slab of Si0.5Ge0.5(100)-(2×1) with each dimer atom's dangling bond saturated by one Cl and a further 3.3 O atoms adsorbed per nm², 1.23 nm² surface cell
functional: rev-vdW-DF2//r2SCAN+rVV10
remark: a rebuilt layer, which a real surface needn't reach; one random arrangement of the alloy; r2SCAN+rVV10 missed its lab check on level shifts
shift of the vacuum level from the unmodified surface (against the potential deep in the slab): 0.00 eV